First-principles data

- cubic Mo [Im-3m, no. 229], H-P pair (interstitial H and P on Mo's site), 108-site cell, 2.08 Å separation, no common host neighbours, H with 3 Mo neighbours: RPBE on rescaled r2SCAN geometries (remark: not checked against measurements) binding energy (positive for attraction) -0.066 eV
- Si3N4(0001) (β phase, NH2: 6.0 nm⁻², NH: 6.0 nm⁻²), N atom (in H8NSi3; bonded to 3 Si) of the adsorbed product of the step N-H* + SiH3(NSi2H6) → N-SiH2(NSi2H6)* + H2, coverage = 0.67/nm2: r2SCAN+rVV10 (remark: the product may have lower forms) shortest N–Si bond length 1.73 Å, maximum bond distance r_max(N–Si) 1.75 Å, height above the topmost non-hydrogen atom of the adsorbate-free surface 2.5 Å
- CF2 adsorbate on bixbyite Y2O3(111) bearing 9.3 F per nm² from fluorination, adsorbed as the whole molecule, 0.52 per square nanometre: r2SCAN+rVV10 (remark: not checked against measurements; one of several forms of this termination; at best metastable, as a reacted form is lower in r2SCAN+rVV10) adsorbate binding energy E_b (more negative = stronger binding) -1.87 eV
- a Ga vacancy near the interface of Al2O3 on As-terminated In0.5Ga0.5As(001), 5.4 Å into the In0.5Ga0.5As from interface 2, the lower As-terminated (001) face of In0.5Ga0.5As against Al2O3, at a site bonded to 4 As: HISS (remark: one site in one model; a metastable level in HSE06; the same calculation in HSE06 missed its lab check) thermodynamic charge-state transition energy (-2/-3) from the valence band top of In0.5Ga0.5As 0.84 eV
- amorphous oxide of Ga and Zn in the atomic ratio 1:2, O atom (bonded to 2 Ga and 1 Zn; 2.67 Å from the defect) at interstitial H (charge -1; as a hydroxyl; nearest metals Zn at 2.4 Å, Zn at 2.4 Å, Zn at 2.7 Å, Zn at 2.9 Å and Ga at 3.3 Å): HSE06 on r2SCAN geometries (remark: such values missed their lab check; a learned potential made the glass; metals trap two of the electrons, and in HSE06 such forms are almost never as stable as charge +1; includes a lasting rearrangement of the glass) C_Q (e²qQ/h) of ¹⁷O 5.84 MHz
- the gas-phase dissociative electron attachment e⁻ + Ta(CH2SiMe3)Cl4 → TaCl4 + CH2SiMe3⁻: PBE0-D3(BJ)//ωB97X-D3(BJ) (remark: not checked against measurements) thermodynamic threshold (T = 0 K) 1.87 eV
- wurtzite AlN [P63mc, no. 186], oxygen–oxygen defect pair (O_{N}–O_{N}), charge +1, spin 1/2, about Cs symmetry, nucleus: Al with 2 N at 1.88 to 1.91 Å and 2 O at 1.99 to 2.00 Å, with the most spin: DD-PBE0 on HSE06 geometries (remark: this charge is never the stable one; the isotropic part lacks core polarization) ²⁷Al isotropic hyperfine coupling constant 432 MHz, ²⁷Al anisotropic hyperfine constant b (A∥ = a + 2b) 21.5 MHz
- anatase TiO2(001) hydroxylated to 4.7 terminal OH groups/nm², surface Ti atom (bonded to 6 O; 1.4 Å below the adsorbate-free surface's top heavy atom) beside intact adsorbed HfI4, coverage = 0.78/nm2: r2SCAN+rVV10 (remark: the real surface's full reconstruction is left out) shortest Ti–O bond length 1.77 Å, maximum bond distance r_max(Ti–O) 2.26 Å
- a-In–Ga–Zn–O with cation ratio In:Ga:Zn = 4:1:1, O atom (bonded to 2 In, 1 Ga and 1 Zn; 3.64 Å from the defect) at an O vacancy holding one H (charge +1; as H on metal; the missing O was bonded to 2 In and 1 Ga; nearest metals Ga at 1.7 Å, In at 2.4 Å, In at 2.6 Å, In at 3.3 Å and In at 3.6 Å): HSE06 on r2SCAN geometries (remark: such values missed their lab check; a learned potential made the glass) C_Q (e²qQ/h) of ¹⁷O -1.92 MHz
- oxygen-transfer redox reaction IrCl3(g) + N2O(g) → IrOCl3(g) + N2(g): ωB97X-D3(BJ) Ir-O bond length in the first product (bond formed by the reaction) 1.66 Å, Ir-O Mayer BO (bond formed, product 1) 1.86, Ir Hirshfeld charge (first product) 0.51 e
- Co [Fm-3m], C-N pair (interstitial C and interstitial N), 108-site supercell, 4.32 Å apart, sharing no host neighbours, C beside 6 Co, N beside 6 Co: PBEsol on rescaled r2SCAN geometries (remark: not checked against measurements) binding energy (positive for attraction) -0.051 eV
- HfZrO4 [Pc], vacancy of O next to a vacancy of O, on the O site with 2 Hf + 2 Zr neighbours at a mean 2.19 Å and the O site with 2 Hf + 2 Zr neighbours at a mean 2.19 Å, net spin 1 μB at charge +1 and 0 μB at charge 0, in a metastable form at charge +1: HSE (remark: such barriers missed their lab check, and real ones can be far lower) electron capture barrier E_b (classical, CCD, initial charge state q = +1) 0.30 eV, electron capture barrier from Marcus theory (initial charge state +1) 0.30 eV
- β-SiC, gold atom occupying a carbon lattice site (Au_{C}), defect charge +2, spin moment 1 μ_B, 1×10²⁰ defects per cm³, phonon-electron scattering not included: r2SCAN + T-matrix and Boltzmann transport (remark: this method missed its lab check on dopants that give free carriers; the defect's scattering is probably a little low; leaves out scattering by the defect's spin or reorientation; may not be converged in the phonon mesh; rough, as its electronic state depends on the k-points; its structure depends on the supercell's size) loss of lattice thermal conductivity (LTC) at room temperature 74 %, increase in thermal resistivity at room temperature 5.5 m K/kW
- cubic Ga3AlP4 [P-43m, no. 215], ruthenium atom occupying an aluminum lattice site (Ru_{Al}), ordered alloy: r²SCAN closest ruthenium–phosphorus distance, charge state +1 2.28 Å, off-center displacement of Ru (charge state +1) 0.01 Å, closest ruthenium–phosphorus distance, charge state 0 2.29 Å, off-center displacement of Ru (charge state 0) 0.10 Å, closest ruthenium–phosphorus distance, charge state -2 2.31 Å, off-center displacement of Ru (charge state -2) 0.01 Å
- wurtzite (B4) ZnO with a bare (10-10) surface, surface O atom (bonded to 3 Zn, and to Si of the adsorbate; 0.2 Å above the adsorbate-free surface's top heavy atom) beside the adsorbed product of the step SiH2(NEt2)2 → SiH2(NEt2)* + NEt2*, coverage = 0.75/nm2: r2SCAN+rVV10 (remark: the product may have lower forms) shortest O–Zn bond length 2.08 Å, maximum bond distance r_max(O–Zn) 2.25 Å, O–Si bond length to the adsorbate 1.64 Å
- oxidative addition reaction IrCl(CO)3 + CH4 → IrH(CH3)Cl(CO)3 in the gas phase: transition-state theory with Eckart tunneling on r2SCAN-D4//ωB97X-D3(BJ) (remark: the same calculation in ωB97M-V missed its lab check on rates; may be far slower at low pressure) log10 k_HPL at 100 °C (k in cm³/molecule/s) -32.1, log10 k_HPL at 200 °C (k in cm³/molecule/s) -28.0, log10 k_HPL at 300 °C (k in cm³/molecule/s) -25.3, log10 k_HPL at 400 °C (k in cm³/molecule/s) -23.3
- bare (0001)-oriented Ru, band of the bend of CH bonded to two C and O (2 modes per cell) at the reacting site after the step AlMe2(OiPr) → AlMe(OiPr)* + Me*, in-plane cell area of 1.0 nm²: GGA-PBEsol (remark: such values missed their lab check in r2SCAN+rVV10; the product may have lower forms) intensity-weighted ⟨ν̃_harm⟩ 1278 1/cm
- rock salt GaN with Sr on 4.17% of the cation sites and Ti on 4.17% of the cation sites, stress-free, one quasi-random Ga44Sr2Ti2N48 cell: DFT-LDA (remark: not checked against measurements) unit-cell edge length a 4.236 Å
- α-cristobalite SiO2(101) slab with a surface concentration of 4.9 F atoms per nm², ligand transfer F* + SnCl2 → Cl* + SnFCl, which hands Cl to a top Si atom (originally bonded to 3 O and 1 F), surface area of 1.63 nm² per cell: transition-state theory on ωB97M-V//r2SCAN+rVV10 (remark: r2SCAN+rVV10 missed its lab check on barriers; a lower path may exist) lg(r/s⁻¹) per free surface site at 150 °C, starting from the gas at a pressure of 1 Torr -8.1, lg(r/s⁻¹) per free surface site at 250 °C, starting from the gas at a pressure of 1 Torr -6.4, lg(r/s⁻¹) per free surface site at 350 °C, starting from the gas at a pressure of 1 Torr -5.2, log10 of the rate coefficient in s⁻¹ for crossing the activation barrier from the adsorbed state, 150 °C -2.6, log10 of the rate coefficient in s⁻¹ for crossing the activation barrier from the adsorbed state, 250 °C 0.3, log10 of the rate coefficient in s⁻¹ for crossing the activation barrier from the adsorbed state, 350 °C 2.2
- adsorbate-free Ge(100) with tilted dimers in a p(2×2) arrangement, band of the rock of CH3 bonded to N (the 2nd highest in wavenumber of 4 such; one mode per cell) at the reacting site after the step SiMe3(NMe2) → SiMe3* + NMe2*, in-plane cell area of 1.3 nm²: rev-vdW-DF2 (remark: not checked against measurements; the product may have lower forms) out-of-plane IR intensity per cell 2.4 km/mol
- amorphous InGaZnO4 with 6.9 OH per nm², band of the bend of OH bonded to Ga and In (the higher in wavenumber of 2 such; one mode per cell) at the reacting site before the step O-H* + O-HfCl3* → (O)2HfCl2* + HCl (earlier: HfCl4 binds at O-H and loses Cl as HCl), 1.2 nm² cell: GGA-PBEsol (remark: such values missed their lab check in r2SCAN+rVV10; one small patch, and a learned potential made the glass) harmonic vibrational frequency 824 1/cm
- an O vacancy with added F near the interface of SiO2 on the polar faces of GaN, 1.2 Å into the amorphous SiO2 from interface 1, the Ga face, (0001), of GaN against SiO2: HSE (remark: one site in one model) M_tot (spin) for charge state 0 1 μ_B, nearest-neighbor distance of the F atom, to Si, charge state 0 1.670 Å, IAO charge of the F atom, charge state 0 -0.49 e, peak single-atom spin from Hirshfeld population analysis, on Ga, in the 0 charge state 0.51 μ_B
- theta-Al2O3, fluorine–magnesium defect pair (F_{O}–Mg_{Al}), charge +1, spin 1/2, on the O site with 3 Al at a mean 1.83 Å and the Al site with 6 O at a mean 1.93 Å, about C1 symmetry, nucleus: O with 2 Al at 1.73 Å and 1 Mg at 1.93 Å, 2.82 Å from the atom with the most spin: HSE (remark: HSE06, which gave the structure, may spread the hole too far) N_p↑ − N_p↓ in the atom's PAW sphere 0.025 electrons
- free-standing 2H-WS2 ML with Ni at one W site and an H atom adsorbed beside it: r2SCAN+rVV10 (remark: not checked against measurements) formation energy when neutral (from fcc Ni, H2 gas and bcc W) 4.01 eV